Relaxed structures from a DFT study of the reaction O-AlMe2* + AcOH → O-AlMe(OAc)* + CH4 (co-reactant's ligand exchange; following O-H* + AlMe3 → O-AlMe2* + CH4; the grafted Al is bonded to one O and one OH of the surface) on α-cristobalite SiO2(101) with 4.9 single silanols per nm²

They can include metastable forms, forms that only their symmetry keeps from distorting, and reference structures, such as a clean host or a free molecule. Many lattices were held, and may come from another functional. Learned potentials proposed many of the starting structures, and made any amorphous part.

A slab (1 Al, 4 C, 25 H, 66 O and 32 Si atoms), relaxed in r2SCAN+rVV10 with the first 40 atoms held:
128
Lattice="12.8567 0 0 -2.0524 12.6918 0 0 0 27.5" pbc="T T F"
H 7.08 2.814 6
H 3.353 5.987 6
H -0.375 9.16 6
H 8.755 12.333 6
H 1.73 0.184 6.474
H 10.859 3.357 6.474
H 7.132 6.53 6.474
H 3.405 9.703 6.474
O 5.86 1.102 7.332
O 2.133 4.275 7.332
O 11.262 7.448 7.332
O 7.535 10.621 7.332
Si 6.589 2.542 7.355
Si 2.862 5.715 7.355
Si -0.866 8.888 7.355
Si 8.264 12.061 7.355
Si 2.254 0.294 7.843
O 9.266 0.518 7.774
Si 11.383 3.467 7.843
O 5.539 3.691 7.774
Si 7.656 6.64 7.843
O 1.812 6.864 7.774
Si 3.929 9.813 7.843
O 10.942 10.037 7.774
O 0 2.816 7.898
O 9.129 5.989 7.898
O 5.402 9.162 7.898
O 1.675 12.335 7.898
Si 5.232 0.017 8.345
O 2.383 1.84 8.29
Si 1.505 3.19 8.345
O 11.512 5.013 8.29
Si 10.634 6.363 8.345
O 7.785 8.186 8.29
Si 6.907 9.536 8.345
O 4.058 11.358 8.29
O 7.806 2.577 8.414
O 4.078 5.75 8.414
O 0.351 8.923 8.414
O 9.48 12.096 8.414
Si 9.103 1.718 8.85
Si 10.778 11.239 8.842
O 10.409 2.671 8.866
Si 5.38 4.893 8.853
O 6.682 5.849 8.866
Si 1.648 8.066 8.851
O 2.956 9.016 8.869
O -0.774 12.191 8.869
O 5.261 0.631 9.841
O 1.56 3.821 9.829
O 10.651 7.004 9.829
O 6.962 10.165 9.829
O 8.881 1.134 10.337
O 1.427 7.495 10.348
O 10.552 10.638 10.321
O 5.196 4.33 10.357
O 0.084 2.175 11.233
O 5.55 8.476 11.247
Si 4.651 0.384 11.314
Si 0.911 3.564 11.28
O 9.274 5.314 11.276
Si 10.034 6.744 11.295
Si 6.325 9.899 11.283
O 1.817 11.658 11.312
O -0.091 4.782 11.619
O 5.296 11.094 11.622
O 3.635 1.587 11.67
O 9.013 7.936 11.683
Si -1.747 10.854 11.82
Si 9.427 1.314 11.85
Si 5.708 4.519 11.883
Si 1.954 7.673 11.867
O 10.9 0.666 11.982
O 3.427 7.026 12.018
O -0.287 10.193 11.98
O 7.181 3.896 12.085
O 9.564 2.874 12.247
O -1.593 12.425 12.173
Si 12.426 1.077 12.307
O 5.812 6.079 12.302
Si 4.953 7.444 12.34
O 2.092 9.225 12.294
O 5.832 0.399 12.421
O 2.064 3.545 12.413
Si 8.726 4.251 12.379
O 11.222 6.771 12.392
O 7.481 9.906 12.415
Si 1.231 10.593 12.384
O 8.418 0.53 12.838
Si 3.406 2.729 12.799
O 4.672 3.737 12.845
Si -0.331 5.897 12.767
Si 8.834 9.1 12.799
O 10.084 10.126 12.836
Si 5.097 12.218 12.775
O 0.946 6.889 12.862
O -0.273 1.725 13.793
O 5.116 8.201 13.777
O 8.878 4.887 13.866
O 1.285 11.217 13.868
H 9.78 4.993 14.199
O -0.678 5.179 14.186
O 4.854 11.494 14.209
O 3.121 2.086 14.26
H -0.295 4.307 14.341
O 8.755 8.507 14.307
H 5.144 10.575 14.261
H 0.263 1.212 14.408
H -0.061 11.914 14.395
H 8.168 7.76 14.458
H 4.46 8.031 14.465
H 3.827 1.609 14.71
O -0.941 11.997 14.907
H 2.551 8.422 15.009
Al 1.849 10.846 15.524
C 2.773 9.143 15.806
H 10.087 10.071 15.814
H 5.192 0.335 15.88
H 3.856 9.284 15.889
C -0.951 11.094 15.855
O 0.082 10.489 16.198
C 2.341 12.512 16.429
H 3.551 0.514 16.542
C 10.585 10.808 16.457
H 9.963 11.702 16.471
H 2.447 8.68 16.744
H 2.733 12.345 17.438
H 10.701 10.384 17.451

A slab (1 Al, 2 C, 21 H, 64 O and 32 Si atoms), relaxed in r2SCAN+rVV10 with the first 40 atoms held:
120
Lattice="12.8567 0 0 -2.0524 12.6918 0 0 0 27.5" pbc="T T F"
H 7.08 2.814 6
H 3.353 5.987 6
H -0.375 9.16 6
H 8.755 12.333 6
H 1.73 0.184 6.474
H 10.859 3.357 6.474
H 7.132 6.53 6.474
H 3.405 9.703 6.474
O 5.86 1.102 7.332
O 2.133 4.275 7.332
O 11.262 7.448 7.332
O 7.535 10.621 7.332
Si 6.589 2.542 7.355
Si 2.862 5.715 7.355
Si -0.866 8.888 7.355
Si 8.264 12.061 7.355
Si 2.254 0.294 7.843
O 9.266 0.518 7.774
Si 11.383 3.467 7.843
O 5.539 3.691 7.774
Si 7.656 6.64 7.843
O 1.812 6.864 7.774
Si 3.929 9.813 7.843
O 10.942 10.037 7.774
O 0 2.816 7.898
O 9.129 5.989 7.898
O 5.402 9.162 7.898
O 1.675 12.335 7.898
Si 5.232 0.017 8.345
O 2.383 1.84 8.29
Si 1.505 3.19 8.345
O 11.512 5.013 8.29
Si 10.634 6.363 8.345
O 7.785 8.186 8.29
Si 6.907 9.536 8.345
O 4.058 11.358 8.29
O 7.806 2.577 8.414
O 4.078 5.75 8.414
O 0.351 8.923 8.414
O 9.48 12.096 8.414
Si 9.106 1.718 8.856
O 10.408 2.674 8.869
Si 5.378 4.895 8.857
O 6.682 5.848 8.866
Si 1.65 8.065 8.853
O 2.955 9.02 8.865
Si 10.783 11.237 8.858
O -0.777 12.199 8.865
O 5.224 0.666 9.824
O 1.511 3.839 9.819
O 10.641 7 9.828
O 6.956 10.19 9.815
O 1.453 7.48 10.344
O 8.909 1.143 10.36
O 5.189 4.35 10.369
O 10.612 10.656 10.356
O 0.023 2.201 11.242
O 5.461 8.512 11.177
Si 6.253 9.923 11.231
O 1.678 11.729 11.245
Si 4.526 0.44 11.262
Si 0.817 3.615 11.253
O 9.182 5.348 11.262
Si 9.964 6.77 11.27
O 5.214 11.129 11.53
O 3.556 1.678 11.618
O -0.195 4.834 11.571
O 8.945 7.982 11.595
Si 9.37 1.349 11.902
Si 5.639 4.569 11.912
Si 1.91 7.73 11.879
Si 11.069 10.885 11.9
O 3.387 7.124 12.138
O 10.841 0.761 12.174
O 7.105 3.958 12.185
O 2.035 9.295 12.222
O -0.328 10.286 12.207
O -1.692 12.461 12.241
O 9.449 2.911 12.29
O 5.759 6.136 12.303
O 5.726 0.446 12.367
Si 12.394 1.147 12.386
O 1.973 3.65 12.381
Si 8.659 4.315 12.407
O 11.119 6.806 12.403
Si 4.928 7.517 12.352
O 7.382 9.962 12.387
Si 1.229 10.691 12.435
Si -0.409 5.943 12.738
Si 8.719 9.11 12.74
Si 4.98 12.255 12.655
O 8.315 0.519 12.834
Si 3.297 2.803 12.762
O 0.861 6.939 12.827
O 9.982 10.113 12.826
O 4.576 3.793 12.852
O -0.211 1.821 13.846
O 5.167 8.306 13.77
O 1.606 11.345 13.832
O 8.915 4.991 13.867
O 4.581 11.397 14.045
O -0.757 5.209 14.149
H 4.907 10.476 14.075
H 0.701 1.776 14.173
O 2.897 2.135 14.183
H 9.83 4.958 14.185
H 6.052 8.205 14.155
O 8.356 8.399 14.161
H -0.33 4.364 14.338
H 8.772 7.552 14.358
H 3.526 1.561 14.641
H 5.424 1.385 15.137
Al 2.855 11.491 15.055
H 3.132 8.985 15.605
C 5.101 0.595 15.828
C 3.046 9.913 16.181
H 4.232 0.968 16.385
H 5.902 0.536 16.576
H 2.172 9.792 16.832
H 3.919 9.965 16.841

A slab (1 Al, 2 C, 21 H, 64 O and 32 Si atoms), relaxed in r2SCAN+rVV10 with the first 40 atoms held:
120
Lattice="12.8567 0 0 -2.0524 12.6918 0 0 0 27.5" pbc="T T F"
H 7.08 2.814 6
H 3.353 5.987 6
H -0.375 9.16 6
H 8.755 12.333 6
H 1.73 0.184 6.474
H 10.859 3.357 6.474
H 7.132 6.53 6.474
H 3.405 9.703 6.474
O 5.86 1.102 7.332
O 2.133 4.275 7.332
O 11.262 7.448 7.332
O 7.535 10.621 7.332
Si 6.589 2.542 7.355
Si 2.862 5.715 7.355
Si -0.866 8.888 7.355
Si 8.264 12.061 7.355
Si 2.254 0.294 7.843
O 9.266 0.518 7.774
Si 11.383 3.467 7.843
O 5.539 3.691 7.774
Si 7.656 6.64 7.843
O 1.812 6.864 7.774
Si 3.929 9.813 7.843
O 10.942 10.037 7.774
O 0 2.816 7.898
O 9.129 5.989 7.898
O 5.402 9.162 7.898
O 1.675 12.335 7.898
Si 5.232 0.017 8.345
O 2.383 1.84 8.29
Si 1.505 3.19 8.345
O 11.512 5.013 8.29
Si 10.634 6.363 8.345
O 7.785 8.186 8.29
Si 6.907 9.536 8.345
O 4.058 11.358 8.29
O 7.806 2.577 8.414
O 4.078 5.75 8.414
O 0.351 8.923 8.414
O 9.48 12.096 8.414
Si 1.645 8.064 8.848
Si 9.106 1.719 8.857
O 10.409 2.673 8.869
Si 5.377 4.896 8.858
O 6.683 5.847 8.867
O 2.955 9.013 8.868
Si 10.784 11.238 8.856
O -0.775 12.201 8.864
O 5.235 0.661 9.827
O 1.529 3.839 9.818
O 10.643 7.003 9.825
O 6.973 10.157 9.83
O 1.394 7.465 10.325
O 8.91 1.155 10.365
O 5.181 4.369 10.377
O 10.625 10.662 10.356
O 0.051 2.172 11.214
Si 0.839 3.588 11.249
O 9.207 5.33 11.249
O 5.496 8.487 11.228
O 1.739 11.674 11.238
Si 4.556 0.402 11.268
Si 9.981 6.758 11.272
Si 6.308 9.889 11.266
O 3.566 1.618 11.643
O -0.184 4.791 11.577
O 8.959 7.96 11.618
O 5.272 11.105 11.551
Si 1.893 7.672 11.848
Si 9.387 1.354 11.904
Si 5.636 4.561 11.922
Si -1.761 10.883 11.895
O 3.367 7.023 12.01
O 10.861 0.762 12.153
O 7.111 3.959 12.158
O 2.051 9.228 12.219
O -0.298 10.275 12.181
O 9.458 2.912 12.312
Si 4.874 7.487 12.339
O -1.661 12.457 12.252
O 5.758 0.415 12.371
Si 12.415 1.138 12.371
O 1.994 3.608 12.379
Si 8.662 4.316 12.399
O 5.727 6.116 12.376
O 11.146 6.78 12.392
O 7.425 9.909 12.428
Si 1.265 10.638 12.42
Si -0.403 5.899 12.743
Si 5.022 12.239 12.661
O 8.344 0.518 12.843
Si 3.313 2.76 12.77
O 0.878 6.885 12.835
Si 8.783 9.079 12.788
O 10.013 10.126 12.822
O 4.593 3.745 12.852
O 4.986 8.354 13.724
O -0.203 1.843 13.822
O 1.652 11.278 13.823
O 8.873 5.019 13.854
O -0.75 5.156 14.15
H 4.999 10.469 14.068
O 4.637 11.379 14.056
H 0.7 1.782 14.17
O 2.917 2.11 14.203
H 9.782 5.036 14.188
O 8.647 8.385 14.239
H -0.414 4.26 14.274
H 8.522 7.43 14.272
H 4.546 8.039 14.522
H 3.53 1.512 14.651
Al 2.907 11.359 15.04
H 5.386 1.233 15.317
H 2.771 8.819 15.452
C 5.044 0.402 15.95
C 3.148 9.677 16.024
H 4.191 9.476 16.306
H 4.106 0.706 16.431
H 5.778 0.348 16.763
H 2.584 9.677 16.964

A slab (1 Al, 3 C, 21 H, 66 O and 32 Si atoms), relaxed in r2SCAN+rVV10 with the first 40 atoms held:
123
Lattice="12.8567 0 0 -2.0524 12.6918 0 0 0 27.5" pbc="T T F"
H 7.08 2.814 6
H 3.353 5.987 6
H -0.375 9.16 6
H 8.755 12.333 6
H 1.73 0.184 6.474
H 10.859 3.357 6.474
H 7.132 6.53 6.474
H 3.405 9.703 6.474
O 5.86 1.102 7.332
O 2.133 4.275 7.332
O 11.262 7.448 7.332
O 7.535 10.621 7.332
Si 6.589 2.542 7.355
Si 2.862 5.715 7.355
Si -0.866 8.888 7.355
Si 8.264 12.061 7.355
Si 2.254 0.295 7.843
O 9.267 0.518 7.773
Si 11.383 3.467 7.843
O 5.539 3.691 7.773
Si 7.656 6.64 7.843
O 1.812 6.864 7.773
Si 3.929 9.813 7.843
O 10.941 10.037 7.773
O 0 2.816 7.898
O 9.129 5.989 7.898
O 5.402 9.162 7.898
O 1.675 12.335 7.898
Si 5.232 0.017 8.345
O 2.383 1.84 8.29
Si 1.505 3.19 8.345
O 11.512 5.013 8.29
Si 10.634 6.363 8.345
O 7.785 8.186 8.29
Si 6.907 9.536 8.345
O 4.058 11.358 8.29
O 7.806 2.577 8.414
O 4.078 5.75 8.414
O 0.351 8.923 8.414
O 9.481 12.096 8.414
Si 1.645 8.064 8.848
Si 9.105 1.717 8.858
O 10.408 2.672 8.868
Si 5.378 4.896 8.859
O 6.685 5.845 8.865
O 2.954 9.016 8.867
Si 10.783 11.238 8.852
O -0.775 12.198 8.863
O 5.243 0.662 9.829
O 1.525 3.832 9.822
O 10.631 6.992 9.832
O 6.99 10.17 9.821
O 1.395 7.475 10.328
O 10.614 10.654 10.346
O 8.906 1.138 10.361
O 5.176 4.372 10.377
O 0.04 2.174 11.22
O 5.539 8.451 11.178
Si 6.319 9.864 11.245
O 1.732 11.673 11.21
Si 4.56 0.397 11.264
Si 0.839 3.583 11.256
O 9.236 5.314 11.295
Si 9.991 6.752 11.292
O 5.257 11.062 11.526
O -0.171 4.793 11.597
O 8.965 7.951 11.645
O 3.578 1.611 11.656
Si 1.923 7.671 11.845
Si 9.382 1.322 11.903
Si 5.643 4.568 11.921
Si 11.094 10.88 11.879
O 3.398 7.035 11.973
O 10.86 0.734 12.147
O 7.112 3.943 12.136
O 2.067 9.234 12.221
O -0.3 10.257 12.152
O -1.647 12.454 12.229
O 9.443 2.875 12.321
Si 4.903 7.5 12.335
O 5.753 0.37 12.38
Si 12.412 1.125 12.365
O 1.995 3.587 12.386
Si 8.659 4.288 12.418
O 5.746 6.117 12.38
O 11.172 6.794 12.395
O 7.428 9.905 12.415
Si 1.257 10.631 12.378
Si 5.021 12.186 12.641
O 8.343 0.461 12.834
Si 3.326 2.762 12.776
Si -0.379 5.914 12.752
O 0.903 6.898 12.835
Si 8.79 9.092 12.794
O 10.024 10.131 12.823
O 4.601 3.749 12.852
O 5.003 8.385 13.696
O -0.21 1.808 13.827
O 1.617 11.283 13.791
O 8.829 4.949 13.891
H 4.909 10.35 13.993
O 4.605 11.293 14.02
H 0.694 1.756 14.17
O 2.945 2.11 14.215
H 9.732 5.072 14.215
O -0.716 5.2 14.176
H -0.365 4.314 14.324
O 8.702 8.452 14.273
H 8.166 7.662 14.393
H 4.393 8.083 14.445
H 3.578 1.545 14.672
Al 2.91 11.386 14.935
O 3.167 7.658 15.335
H 0.481 9.172 15.387
H 5.439 1.173 15.493
C 2.516 8.643 15.676
O 3.062 9.835 15.733
C 5.059 0.293 16.029
H 0.729 7.513 15.999
C 1.073 8.543 16.061
H 4.103 0.567 16.491
H 5.758 0.139 16.859
H 0.931 8.935 17.07
